Crystal & Case & Method & Remark & d_C-O [Å] & d_C-Mo [Å] & Height relative to the topmost heavy atom of the surface before adsorption [Å] \\
\hline
La$_2$O$_3$(0001) (hexagonal phase, clean surface) & C atom (bonded to O and Mo; one of 4 alike) of intact adsorbed Mo(CO)6, coverage 0.83 per nm² & r2SCAN+rVV10 & a bond of the surface opens & 1.15 & 2.03 & 2.7 \\